Calculated properties

compound, symmetry, method, average distance from Ta to its 11 nearest neighbors [Å]
TaAsP, Cm, DFT (r2SCAN), 2.809